monoclinic (P21/c) HfO2 with Y on 12.5% of the cation sites and compensating vacancies on 3.12% of the O sites, with the dopants clustered on neighbouring sites, fully relaxed Hf$_{28}$Y$_4$O$_{62}$ supercell | PBEsol (remark: not checked against measurements) | shortest pseudocubic lattice parameter: 5.152 Å | middle pseudocubic lattice parameter: 5.190 Å | length of the longest pseudocubic cell edge: 5.308 Å
MeCpH adsorbed on Al/Sc-terminated Al3Sc(111), MeCpH: 1-methylcyclopentadiene | rev-vdW-DF2 | minimum adsorbate–surface C–Sc distance: 2.39 Å | minimum adsorbate–surface C–Al distance: 2.16 Å | longest carbon-carbon bond length in the adsorbate: 1.54 Å
Mo(111) slab with an Al(CH$_3$) adsorbate layer, lateral cell area: 1.2 nm² | r²SCAN+rVV10//rev-vdW-DF2 (remark: not checked against measurements) | ΔE$_f$ per adsorbate at 10.0 nm^-2 vs. Al(s), CH$_4$(g), H$_2$(g), mean: -0.82 eV | ΔE$_f$ per adsorbate at 10.8 nm^-2 vs. Al(s), CH$_4$(g), H$_2$(g), mean: -0.69 eV
Ru(0001), with a full layer of H in fcc hollows, recoil ejection of H from the surface, primary knock-on atom H in the topmost position, 3 H–Ru bonds to the slab, directed along the normal toward vacuum, 1.01 nm² cell, 0 K | r²SCAN | mean length of its H-Ru bonds to the surface (before the kick): 1.87 Å | Bader charge on the kicked H atom before the kick: -0.21 e | mean Bader charge ⟨q_Ru⟩ of its bonding partners before the recoil: 0.18 e